With DFT-r2SCAN, we obtain for the Si atom at the [1-100]-axis symmetric tilt grain boundary on the (11-24) plane of hcp Ru (solute at the Ru site with the most free volume, 1 atom per 0.65 nm²) (remark: this method missed its lab check) an E_seg vs. substitutional solute in bulk Ru (E_seg < 0: segregation favored) of -0.15 eV.